Pd2Si3 in P63/mmc by DFT (PBEsol) → volume 16 Å³/atom
Ag2K6IBr3 in C2 by HISS → volume 41 Å³/atom